crystal  space group  case  theory  deformation potential constant for holes [eV]
CaIn2P2  P6_3/mmc  temperature: 600, bands: hse06, carriers: holes, doping: 19  strained cells' levels (r2SCAN, without spin-orbit coupling)  3.9
AgInSeTe  Cc  -  strained cells' levels (r2SCAN, without spin-orbit coupling)  2.7
Au4GeO4  P4_2/n  -  strained cells' levels (r2SCAN, without spin-orbit coupling)  3.0
Ga3AlSe4  P63mc  -  strained cells' levels (r2SCAN, without spin-orbit coupling)  3.5
Cu2Se5Sr2Th  C2/m  -  strained cells' levels (r2SCAN, without spin-orbit coupling)  1.0
CuLiO  I4/mmm  -  strained cells' levels (r2SCAN, without spin-orbit coupling)  0.6
Ga4Se3S  P21/m  temperature: 600, bands: hse06, carriers: holes, doping: 19  strained cells' levels (r2SCAN, without spin-orbit coupling)  3.3
Mg2HgTe3  Imm2  temperature: 600, bands: hse06, carriers: holes, doping: 19  strained cells' levels (r2SCAN, without spin-orbit coupling)  2.0
InSbSe  Pnma  temperature: 600, bands: hse06, carriers: holes, doping: 19  strained cells' levels (r2SCAN, without spin-orbit coupling)  1.4
chalcopyrite As2BeGe  -  -  strained cells' levels (r2SCAN, without spin-orbit coupling)  2.2
Cd3SeTe2  Imm2  temperature: 600, bands: hse06, carriers: holes, doping: 19  strained cells' levels (r2SCAN, without spin-orbit coupling)  2.0
SSe4Zn5  I-4  temperature: 900, bands: hse06, carriers: holes, doping: 19  strained cells' levels (r2SCAN, without spin-orbit coupling)  1.9
zinc-blende CdS  F-43m  -  strained cells' levels (r2SCAN, without spin-orbit coupling)  1.5
In2MgTe4  I-4  -  strained cells' levels (r2SCAN, without spin-orbit coupling)  1.5
Bi3InSe6  R3m  -  strained cells' levels (r2SCAN, without spin-orbit coupling)  4.9
Al2Cu2Se3Te  C2  -  strained cells' levels (r2SCAN, without spin-orbit coupling)  0.9